Computed values

a-GaZnO (Ga:Zn = 1:1), O atom (of those within 4 Å) whose 1s level changes most at an O vacancy (charge +2)
functional: LAK with a full core hole on r2SCAN geometries
remark: such values missed their lab check; a learned potential made the glass; most sites include a lasting rearrangement of the glass
mean change in the oxygen K-edge X-ray absorption onset energy of the same atom on introducing the defect (36 sites): -0.04 eV
lowest value over 36 sites of the oxygen K-edge X-ray absorption onset shift, referenced to the same atom without the defect: -1.04 eV
edge-onset shift ΔE in the O K-edge absorption spectrum versus the same atom in the defect-free host, highest of 36 sites: 1.13 eV
SD (1σ) of the shift in O K-edge XANES onset energy over 36 sites: 0.52 eV
chemical shift of the O K-edge NEXAFS onset from the same atom's defect-free value, mean across the 12 sites with 2 Ga and 1 Zn in the first coordination shell: -0.09 eV
chemical shift of the O K-edge NEXAFS onset from the same atom's defect-free value, mean across the 3 sites with 2 Ga and 2 Zn in the first coordination shell: 0.26 eV

amorphous InGaZnO4 (cooled at 3 K/ps), O atom (of a hydroxyl; neighbours Zn at 1.90 Å (which has 4 O), Zn at 1.95 Å (4 O), Zn at 2.03 Å (5 O); H at 1.032 Å; 1.03 Å from the defect) at interstitial H (charge +1; as a hydroxyl; nearest metals Zn at 2.3 Å, Zn at 2.4 Å, Zn at 2.5 Å, Ga at 2.6 Å and In at 2.9 Å), 1 eV broadening, energy scale calibrated to ZnO's measured peak
functional: r2SCAN with a full core hole
remark: not checked against measurements; a learned potential made the glass; includes a lasting rearrangement of the glass
O K-edge XAS peak cross-section (1st of 4 peaks): 1.18 Mb
absolute height of the 2nd of 4 peaks in the oxygen K-edge absorption spectrum: 1.20 Mb
oxygen K-edge X-ray absorption cross section at peak 3 of 4: 1.18 Mb
σ_abs at the 4th of 4 O K-edge maxima: 0.40 Mb

bare α-Al2O3(1-102), ordered monolayer of the alcohol C4H10O (R-OH → RO* + H*, R = butyl, H* on a surface anion)
functional: r2SCAN+rVV10 on rev-vdW-DF2 geometries
remark: this kind of calculation missed its lab check; at one density or more, protons moved, so the layer isn't quite the equation's product
optimal packing density in terms of energy per molecule, comparing 2.74 and 4.11: 2.74 molecules/nm²

clean GaAs(110), surface Ga atom (bonded to 3 As, and to Cl of the adsorbate; 0.2 Å below the adsorbate-free surface's top heavy atom) beside reacted SiHCl3 (split into Cl2HSi (on As) and Cl (on Ga)), surface coverage 0.74 nm⁻²
functional: r2SCAN ΔSCF on r2SCAN+rVV10 geometries
remark: its lab check passed, but had no case like this; other products may be lower
Ga 2p3/2 BE shift from the substrate signal: 0.16 eV
initial-state component of the Ga 2p3/2 binding energy shift with respect to the substrate line: -0.21 eV
ΔBE_final(Ga 2p3/2) vs. substrate peak: 0.37 eV

a single Zn adatom on Ir(100)
functional: GGA-PBEsol
remark: the same calculation in r2SCAN+rVV10 missed its lab check on barriers
adatom migration barrier for hopping in the most favorable direction: 0.740 eV

clean TiN(100) surface, one impact of a neutral 5 eV Cl atom, normal incidence, aim offset 0.1 Å from the highest Ti atom, miss distances 0.10 Å from Ti at 0.2 Å depth and 0.10 Å from N at 2.2 Å depth, slab 0 K, depth below the host's highest atom, negative above
functional: r2SCAN molecular dynamics
remark: one trajectory, not a mean
shortest projectile–atom distance in the 76.1 fs snapshot: 3.44 angstrom
shortest projectile–atom distance in the 97.8 fs snapshot: 3.40 angstrom
shortest projectile–atom distance in the 170.7 fs snapshot: 3.10 angstrom
shortest projectile–atom distance in the 223.6 fs snapshot: 2.32 angstrom
shortest projectile–atom distance in the 292.1 fs snapshot: 2.82 angstrom
shortest projectile–atom distance in the 367.6 fs snapshot: 2.58 angstrom

Ta3N5 (amorphous), reaction Ta-N + H2S → Ta-SH + H-N of one molecule with one Ta-N bond, minimum from a search over such bonds
functional: r2SCAN on r2SCAN+rVV10 geometries
remark: barely checked against measurements; a learned potential made the glass; probably about 0.2 eV too low, to judge by coupled cluster on molecules; the search is unsure in glasses with a metal; the molecule may have easier ways to react; the attacked bond doesn't fully break
relative TS energy ΔETS (w.r.t. the gas-phase reactant and guest-free glass): 2.34 eV

hexagonal La2O3 in P-3m1, Hf on La's site next to Zr on La's site, charge +1, spin 1/2, about Cs symmetry, nucleus: La with 7 O at 2.36 to 2.79 Å, 6.49 Å from the atom with the most spin, mean of 2 alike
functional: HSE
remark: this charge is never the stable one; the isotropic part lacks core polarization
¹³⁹La isotropic hyperfine coupling constant: 14.2 MHz
anisotropic HF constant b of ¹³⁹La (defined by A∥ = a + 2b): -0.25 MHz

cubic GaP, P on the Ga site, charge +1, spin 1/2, about C3v symmetry, nucleus: Ga with 4 P at 2.35 to 2.43 Å, 4.57 Å from the atom with the most spin, mean of 6 alike
functional: HSE
remark: the isotropic part lacks core polarization
A_iso(⁶⁹Ga): -4.40 MHz
b(⁶⁹Ga) (axial hf term, A∥ = a + 2b): -0.47 MHz

amorphous oxide with a metal composition of In:Ga:Zn = 2:3:1, O atom (neighbours Ga at 1.88 Å (which has 5 O), Ga at 1.88 Å (4 O), In at 2.15 Å (6 O), Zn at 2.33 Å (5 O)), no defects, quench #6, broadening = 1 eV, energy calibrated to expt. ZnO peak
functional: LAK with a full core hole on r2SCAN geometries
remark: such values missed their lab check; a learned potential made the glass
O K-edge onset energy (σ = 0.25 Mb): 532.94 eV
E_centroid (O K-edge XAS, 528–548 eV): 538.53 eV
position of the 1st of 2 absorption peaks at the O K edge: 535.1 eV
energy of the 2nd of 2 maxima in the oxygen K-edge X-ray absorption spectrum: 537.7 eV

amorphous oxide with a metal composition of In:Ga:Zn = 1:4:1, O atom (bonded to 1 In and 2 Ga; 3.37 Å from the defect) at an O vacancy (charge +2; the missing O was bonded to 3 Ga; nearest metals Ga at 1.6 Å, Ga at 2.3 Å, Ga at 3.0 Å, Ga at 3.2 Å and Ga at 3.3 Å)
functional: r²SCAN
remark: such values missed their lab check; a learned potential made the glass; includes a lasting rearrangement of the glass
C_Q(¹⁷O): 4.01 MHz
electric-field-gradient (EFG) asymmetry η: 0.30

a-GaZnO (Ga:Zn = 2:1), O atom (neighbours Ga at 1.83 Å (which has 4 O), Ga at 1.83 Å (3 O), Zn at 1.99 Å (4 O); 3.3 Å from the defect) at an O vacancy (charge +1; the missing O was bonded to 2 Ga and 1 Zn; nearest metals Ga at 1.8 Å, Zn at 1.9 Å, Ga at 2.2 Å, Ga at 2.7 Å and Zn at 3.3 Å)
functional: r²SCAN
remark: not checked against measurements; a learned potential made the glass; this form is never the stable one in HSE06
A_iso(¹⁷O): -50.4 MHz
¹⁷O hyperfine tensor eigenvalue closest to zero: -38.7 MHz
principal ¹⁷O hyperfine coupling constant of intermediate magnitude: -39.0 MHz
¹⁷O hyperfine principal value (largest in magnitude): -73.7 MHz

O vacancy plus H close to the interface between amorphous Al2O3 and β-phase Ga2O3(-201), depth in a-Al2O3 = 3.1 Å, relative to interface 1
functional: HISS
remark: one site in one model; the passivant doesn't stay bonded at the defect; includes a wider rearrangement of the stack; its depth differs with its charge; the same calculation in HSE06 missed its lab check
(+3/+1) CTL referenced to the VBM of β-Ga2O3: 4.00 eV

AuAl2 in Fm-3m, Ni migration by the vacancy mechanism, on Al's site, paired with a vacancy of Al
functional: optB86b-vdW on r2SCAN geometries
remark: not checked against measurements; an upper bound; activation energies built on it missed their lab check
Em (3D): 0.89 eV
energy of the highest solute–vacancy exchange transition state above the lowest-energy solute–vacancy pair: 0.85 eV

HfF4(100) with one added HfF4 unit, reaction HfH4* → HfH4(g) at the added Hf atom (originally bonded to 6 F), 1.52 nm² cell
functional: RPBE//r2SCAN+rVV10
remark: not checked against measurements
E_des(etch product): 2.51 eV

AlH(CH3)2 adsorbed on Al/Rh-terminated RhAl(110) precovered with 3.0 CH2CHCH2 per nm², 1.01 nm² cell
functional: RPBE//rev-vdW-DF2
remark: the same calculation in rev-vdW-DF2 missed its lab check on clean surfaces
adsorbate binding energy (negative = attractive): -1.24 eV